Calculated properties

## RuAl$_{2}$ (#139), +2.25% uniaxial strain along [001]
PET-OMAD-S (machine-learned potential) results
E$_{strain}$: 3.888 meV atom⁻¹
σ (uniaxial, tension positive): 3.931 GPa

## ordered MgS$_{0.2}$Se$_{0.8}$ (#139), +1.5% biaxial strain in the (001) plane, other dimensions held
BLYP results
E$_{strain}$: 4.032 meV atom⁻¹
mean in-plane normal stress in the tension-positive convention: 1.887 GPa

## AlB$_{2}$N$_{3}$ (#44), -0.5% uniaxial strain along [010]
DFT-PBEsol results
E$_{strain}$: 0.338 meV atom⁻¹
σ (uniaxial, tension positive): -2.884 GPa

## orthorhombic tungsten diphosphide, +2% biaxial strain in the (100) plane
MACE-MPA-0 (machine-learned potential) results
E$_{strain}$: 13.54 meV atom⁻¹
mean in-plane normal stress in the tension-positive convention: 7.114 GPa

## FrGaO$_{2}$ (#122), -2.4% biaxial strain in the (001) plane
r2SCAN+D3(BJ)-ATM results
E$_{strain}$: 6.044 meV atom⁻¹
mean in-plane normal stress in the tension-positive convention: -2.152 GPa

## In$_{2}$Al$_{2}$P$_{3}$As (#160), +3% biaxial strain in the (0001) plane
DFT-r2SCAN results
E$_{strain}$: 20.05 meV atom⁻¹
mean in-plane normal stress in the tension-positive convention: 4.328 GPa

## HgMg$_{3}$Se$_{3}$Te (#156), +2.4% biaxial strain in the (11-20) plane
SOGGA results
E$_{strain}$: 5.792 meV atom⁻¹
mean in-plane normal stress in the tension-positive convention: 1.432 GPa

## K2CuIrH6 (P-3m1), +1% biaxial strain in the (0001) plane, other dimensions held
vdW-DF-cx results
E$_{strain}$: 0.479 meV atom⁻¹
mean in-plane normal stress in the tension-positive convention: 0.556 GPa

## InAl2B2As5 (R3m), +2.25% shear strain between [11-20] and [0001]
DFT (LDA) results
E$_{strain}$: 1.215 meV atom⁻¹
shear stress: 0.882 GPa

## BeAg2TiS4 (I-42m), -1% uniaxial strain along [100]
PET-OMat-S (machine-learned potential) results
E$_{strain}$: 0.227 meV atom⁻¹
σ (uniaxial, tension positive): -0.360 GPa

## SrCaNI (#164), -1.5% biaxial strain in the (0001) plane
r2SCAN+SOC results
E$_{strain}$: 4.433 meV atom⁻¹
mean in-plane normal stress in the tension-positive convention: -1.953 GPa

## Sn$_{2}$PbSi (#187), -3% uniaxial strain along [0001], other dimensions held
r2SCAN+SOC results
E$_{strain}$: 8.755 meV atom⁻¹
σ (uniaxial, tension positive): -3.068 GPa